DFT results

monoclinic Nb5TcNi2B6 (No. 8) by r2SCAN → phonon-limited resistivity at 300 K along the best direction in r2SCAN, with any correction for spin-orbit coupling 58.05 μΩ cm
hexagonal TiTaN2 (No. 194) by r2SCAN → density 10.60 g/cm³, energy above competing phases 70 meV/atom, cohesive energy 7.11 eV/atom, states at Fermi level 0.46 per eV per atom
Gd9Ti6NbO28 (Pm) by r2SCAN → density 6.78 g/cm³, energy above competing phases 27 meV/atom, cohesive energy 6.98 eV/atom
SnSiSe4 (I-4) by r2SCAN → magnetic moment 0.00 μB per atom
BaPt3Si (P4mm) by PBEsol → bulk modulus 136 GPa
tetragonal LiIn2Pb (No. 123), (112) face by r2SCAN → work function 3.86 eV
Ni4TaNb3Sb4O24 (P2), gap: HSE06, wavelength: 193, period: 100, width: 30, height: 150 by r2SCAN+U with the gap of HSE06, with independent particles → film's refractive index n at 193 nm 2.20, film's extinction coefficient k at 193 nm 1.15
triclinic CuGaCOCl4 (No. 2) by HSE06 → calculated band gap 5.12 eV